Calculated properties

| compound | space group | case | theory | remark | result |
|---|---|---|---|---|---|
| CsYIn2Cl6 | #146 | neutral yttrium-on-indium antisite defect (Y_In) (site 2 of 2), 30-atom supercell | HSE | - | calculated largest gap near E_F 2.502 eV; calculated E_LUMO − E_HOMO 0.864 eV; net spin magnetization integrated over the cell 2 μ_B; largest on-site spin moment 0.583 μ_B |
| Ba2LaRuO6 | #148 | sodium-for-barium substitution (Na_Ba), 1 out of 6 | HSE | not the ground state | calculated largest gap near E_F 0.595 eV; calculated E_LUMO − E_HOMO 0.405 eV; net spin magnetization integrated over the cell 8 μ_B; largest on-site spin moment 1.883 μ_B |
| Cd2In2O5 | #160 | neutral interstitial cadmium (Cd_i), 36-atom supercell | HSE | - | calculated largest gap near E_F 1.098 eV; calculated E_LUMO − E_HOMO 0.000 eV |
| LaAuOS | Cmme | N substituting for O, 1 in 8 | HSE | - | calculated largest gap near E_F 1.523 eV; calculated E_LUMO − E_HOMO 0.000 eV |